Computed values

Vanadium on the iron site in cubic BaFeO₃ (substitution level 1/7) was studied in r2SCAN, where its lattice constant a equals 3.948 angstrom, its average bond length at the dopant site (6 nearest neighbors) equals 1.905 angstrom and its relative change in volume per atom equals 0.647 %.
Tin on the gallium site in GaNbO₄ (C2/m, no. 12) (substitution level 1/6) was studied in r2SCAN, where its lattice constant a equals 12.58 angstrom, its lattice constant b equals 3.815 angstrom, its c equals 6.678 angstrom, its average bond length at the dopant site (6 nearest neighbors) equals 2.051 angstrom and its relative change in volume per atom equals 2.090 %.
Sr₂AgCuO₄ (P4/mmm, no. 123) was studied in PBEsol, where its lattice constant a equals 5.705 angstrom, its c equals 3.385 angstrom, its theoretical density equals 6.189 g/cm3, its average nearest-neighbor distance equals 2.118 angstrom and its mean bond length at the Sr site for 8-fold coordination equals 2.635 angstrom.
Sr₃Si₅ (P31m, no. 157) was studied in r2SCAN, where its lattice constant a equals 7.192 angstrom and its c equals 4.548 angstrom.